Q: What does DFT (PBEsol) give for Si substituting for B in In2AlBAs4 (Amm2) (1 in 4) (remark: doubtful)?
A: The total magnetic moment per cell is 0.176 μB and the maximum spin magnetic moment on a single atom is 0.020 μB.

Q: What does HSE06 hybrid DFT give for RbH4VO2F4 (C2/c)?
A: The calculated energy of the lowest unoccupied state relative to the highest occupied state is 3.733 eV and the maximum spin magnetic moment on a single atom is 1.876 μB.

Task: estimate the r2SCAN meta-GGA result for a neutral Co-on-Sn antisite in CoPt9Sn2 (P4/mmm) (24-atom cell) (remark: not the ground state).
Answer: DOS within ~0.4 eV of E$_F$ 0.661 states/eV per atom, degree of spin polarisation around E$_F$ -10.06 % and maximum spin magnetic moment on a single atom 2.461 μB

Task: estimate the r2SCAN meta-GGA result for a neutral Ni vacancy in NiSiP2 (P-4m2) (32-atom cell, from the pure elements).
Answer: formation energy 2.12 eV

Task: estimate the optPBE-vdW result for the Mn-Ni-Al compound MnNi$_2$Al$_3$ (#123).
Answer: magnetic moment per atom 0.32 μ_B/atom

Task: estimate the HSE06 hybrid DFT result for a neutral missing arsenic atom (site 2 of 4) in gallium aluminum arsenide Ga$_2$AlAs$_3$ (#146) (48 atoms per supercell).
Answer: calculated maximum gap around the Fermi energy 0.865 eV and calculated energy of the lowest unoccupied state relative to the highest occupied state 0.000 eV

Q: What does HISS give for the (110) surface of Fe2PtPd (P4/mmm) (9.5 Å film)?
A: The calculated VBM–CBM gap is 0.00 eV.

Q: What does HISS give for an osmium substitutional on rhenium (site 2 of 3) in cesium rhenium selenide Cs$_4$Re$_6$Se$_{13}$ (#15) (substituted fraction x = 1/12)?
A: The calculated maximum gap around the Fermi energy is 1.359 eV, the calculated energy of the lowest unoccupied state relative to the highest occupied state is 1.359 eV, the total magnetic moment per cell is 1 μB and the maximum spin magnetic moment on a single atom is 0.314 μB.

Q: What does DFT (PBEsol) give for the (110) surface of Ta-Fe-Al compound TaFe$_4$Al$_3$ (#123) (slab thickness = 4.1 Å)?
A: The E$_{surf}$ is 2.25 J m-2.

Q: What does PET-OMat-S (machine-learned potential) give for a rhodium substitutional on cobalt in Nb-Co compound Nb$_3$Co (#223) (substituted fraction x = 1/8)?
A: The substitution energy E$_{sub}$ is -1.01 eV.

Task: estimate the DFT (PBEsol) result for a (001)-oriented B-tantalum pentoxide surface (#15) (slab thickness = 8.0 Å).
Answer: CBM depth below vacuum 5.41 eV
Measurements on Ta2O5 (phase not stated) find an electron affinity of 3.3 eV.

Task: estimate the PBEsol+DMFT result for the cobalt tin antimonide Co$_4$SnSb$_{12}$ (#204).
Answer: largest long-lived d-shell local moment in the paramagnetic state 0.074 μB and highest instantaneous on-site magnetic moment of the d electrons 1.328 μB

Q: What does AM05 give for the barium scandium copper telluride BaScCuTe$_3$ (#11)?
A: The calculated minimum direct energy gap is 0.223 eV.

Task: estimate the optB86b-vdW result for ordered Sn$_2$CdTe$_{1.5}$S$_{1.5}$ (#38).
Answer: DOS within ~0.4 eV of E$_F$ 0.178 states/eV per atom

Q: What does r2SCAN meta-GGA give for an iron substitutional on niobium in niobium sulfide Nb$_3$S$_4$ (#176) (substituted fraction x = 1/12)?
A: The a-axis lattice constant is 9.631 Å, the c-axis length is 3.398 Å, the mean dopant–neighbour distance over the 8 closest atoms is 2.601 Å and the relative change in mean atomic volume is 0.057 %.

Task: estimate the r2SCAN meta-GGA result for a (010)-oriented film of barium strontium gallium silicide BaSr$_2$Ga$_2$Si$_2$ (thickness ≈ 12 Å, indices referred to the ordered cell, La substituted for the outermost Ba).
Answer: calculated VBM–CBM gap 0.00 eV

Q: What does optB88-vdW give for the (11$\bar{2}$0) surface of Ag-Al compound Ag$_2$Al$_7$ (#162) (slab thickness = 7.6 Å)?
A: The DOS within ~0.2 eV of E$_F$ is 0.381 states/eV per atom.

Q: What does r2SCAN meta-GGA give for a neutral missing barium atom in barium lanthanum telluride BaLaTe$_2$ (#160) (28 atoms per supercell)?
A: The mean outward displacement of first-shell atoms from the defect site is 0.038 Å and the greatest distance moved by any host atom is 0.149 Å.

Q: What does r2SCAN meta-GGA give for the (111) surface of titanium gallium carbide Ti$_6$Ga$_2$C (#225) (slab thickness = 9.4 Å) (remark: doubtful)?
A: The work function is 4.16 eV.

Task: estimate the BEEF-vdW result for Ti3MoRu2 (P4/mmm).
Answer: DOS within ~0.2 eV of E$_F$ 0.720 states/eV per atom

Q: What does r2SCAN meta-GGA give for a silver substitutional on palladium in Ba-Pd-Al compound BaPd$_2$Al$_3$ (#63) (substituted fraction x = 1/8)?
A: The DOS within ~0.4 eV of E$_F$ is 0.409 states/eV per atom.

Q: What does r2SCAN+D3(BJ) give for PtSSe (#164)?
A: The a-axis lattice constant is 3.635 Å and the c-axis length is 10.41 Å.

Task: estimate the HSE06+D3(BJ) result for a neutral Te-on-Se antisite (site 4 of 6) in Hf4SSe6Te (Cm) (36-atom cell, from the pure elements) (remark: doubtful: it includes the strain energy of another functional's geometry).
Answer: formation energy 0.79 eV

Q: What does optB88-vdW give for a freestanding sheet of nickel disulfide (#14) (1-layer)?
A: The CBM depth below vacuum is 4.59 eV.